Simulation summary

At the DFT-r2SCAN level, an ordered alloy formed by replacing 1 out of every 16 Si atoms with Al in Si (Fd-3m) (neutral Si15Al cell of symmetry F-43m, in shear on (111) along [11-2], other stresses relaxed) shows a shear-induced dilatation at 42% shear strain of -6.8 %. According to DFT-r2SCAN, tetragonal MoSi2 (I4/mmm) (C11b structure, in biaxial tension in (001), equal strains in the plane, free along its normal) has a volumetric strain under a biaxial strain of 0.8% of 1.3 %, a volumetric strain under a biaxial strain of 2% of 3.4 %, a volumetric strain under a biaxial strain of 4% of 6.9 %, a volumetric strain under a biaxial strain of 6% of 10.5 %, a volumetric strain under a biaxial strain of 8% of 14.2 % and a volumetric strain under a biaxial strain of 10% of 18.0 %. At the DFT-r2SCAN level, AlAs (F-43m) (in shear on (111) along [11-2], other stresses relaxed) shows a shear-induced dilatation at 1.4% shear strain of 0.0 %, a shear-induced dilatation at 3.5% shear strain of 0.0 %, a shear-induced dilatation at 7% shear strain of -0.1 %, a shear-induced dilatation at 10.5% shear strain of -0.3 %, a shear-induced dilatation at 14% shear strain of -0.6 % and a shear-induced dilatation at 17.5% shear strain of -1.0 %. According to DFT-r2SCAN, cubic Ge (Fd-3m) (in tension along [210], other stresses relaxed) has a volume strain εV in tension at ε = 1% of 0.6 %, a volume strain εV in tension at ε = 2.5% of 1.4 %, a volume strain εV in tension at ε = 5% of 3.0 %, a volume strain εV in tension at ε = 7.5% of 4.4 %, a volume strain εV in tension at ε = 10% of 5.8 % and a volume strain εV in tension at ε = 12.5% of 7.4 %. According to DFT-r2SCAN, cubic CaF2 (Fm-3m) (fluorite-type structure, in tension along [110], other stresses relaxed) (remark: past the first instability in r2SCAN) has a volume strain εV in tension at ε = 12.5% of 6.2 %, a volume strain εV in tension at ε = 15% of 7.8 %, a volume strain εV in tension at ε = 17.5% of 9.5 %, a volume strain εV in tension at ε = 20% of 11.3 %, a volume strain εV in tension at ε = 22.5% of 13.3 % and a volume strain εV in tension at ε = 25% of 15.2 %. According to DFT-r2SCAN, an ordered alloy formed by replacing 1 out of every 8 Al atoms with Sc in AlN (P6_3mc) (wurtzite structure, neutral Al7ScN8 cell of symmetry P3m1, in tension along [0001], other stresses relaxed) has a volume strain εV in tension at ε = 15% of 10.5 %, a volume strain εV in tension at ε = 15.6% of 11.1 % and a volume strain εV in tension at ε = 16% of 11.4 %. According to DFT-r2SCAN, SiO2 (P3121) (α-quartz structure, in tension along [0001], other stresses relaxed) has a volume strain εV in tension at ε = 42.5% of 13.8 % and a volume strain εV in tension at ε = 45% of 14.8 %. At the DFT-r2SCAN level, Cu (Fm-3m) (under a constant hydrostatic pressure of 8 GPa, in shear on (111) along [11-2], other stresses relaxed, stress and strain counted from the hydrostatic state) shows a shear-induced dilatation at 14% shear strain of 0.2 % and a shear-induced dilatation at 17.5% shear strain of 0.3 %.